Simulation summary

Within r²SCAN+D3(BJ), a (100)-oriented surface of tetragonal CdCs2GeTe4 (I-42m, tetragonal) (18.0 Å thick film) is found to have a calculated E_gap of 1.2 eV.

tetragonal Zn2Hg3Te5 (I-4m2, tetragonal) was studied in MACE-MPA-0 (machine-learned potential), where its enthalpy of formation equals -0.3 eV per atom.

Within HISS, a film with its surfaces parallel to the (0001) planes of CuAg4 (~11 Å slab cut parallel to {111} of the cubic parent structure, with Li occupying the outermost Ag sites) is found to have a calculated E_gap of 0.0 eV.

Within DFT (LDA), an In atom occupying a Pb lattice site (site 3 of 7) in orthorhombic Pb7SSe4Te2 (Fmm2, orthorhombic) (1 out of 14) (remark: doubtful) is found to have a total magnetic moment per cell of 0.331 Bohr magnetons and a largest local spin magnetic moment μ_spin of 0.127 Bohr magnetons.

Within BLYP, a neutral Ti vacancy defect (next to 4 C and 2 N) in tetragonal VTi3C2N2 (P4/mmm, tetragonal) (simulation box of 32 atoms) is found to have an electronic DOS in a window of about ±0.4 eV centered on the Fermi energy of 0.431 states/eV per atom.

A (100) film of CaPd2InGa (about 9 Å thick (on the ordered crystal's own axes)) was studied in HSE12, where its work function equals 3.8 eV.

Sn substituting for Hf in HfZr2S6 (R-3) (1 in 4) was studied in r²SCAN+D3(BJ), where its lattice constant a equals 6.343 Å, its lattice constant c equals 17.60 Å, its average distance from the dopant site to its 6 nearest neighbors equals 2.566 Å and its change in average atomic volume equals 0.468 %.

Within HISS, Hf3TiS3Se5 (Pm) (remark: doubtful) is found to have an electron effective mass m* of 0.59 mₑ.

Within PBEsol+D3(BJ), a neutral Bi interstitial in Bi2SbSe3 (P-3m1) (36-atom cell, from the pure elements) (remark: doubtful: it includes the strain energy of another functional's geometry) is found to have an energy of formation of 1.3 eV.

Within PBEsol+DMFT, a (100)-oriented surface of tetragonal NiFeMn2 (I-4m2, tetragonal) (5.2 Å thick film) is found to have a largest paramagnetic-state d-shell local moment at long times of 3.469 Bohr magnetons and a maximum equal-time d-shell moment of 3.640 Bohr magnetons.

A Nb atom occupying an Y lattice site in M-yttrium tantalate (C2/c, monoclinic) (1 out of 4) was studied in DFT-r2SCAN, where its lattice constant a equals 6.938 Å, its b lattice parameter equals 10.83 Å, its lattice constant c equals 5.040 Å, its average distance from the dopant site to its 8 nearest neighbors equals 2.291 Å and its change in average atomic volume equals -2.558 %.

tetragonal Au2CaSr2 (P4/mbm, tetragonal) was studied in DFT-PBEsol, where its cell volume per atom equals 29 Å³/atom.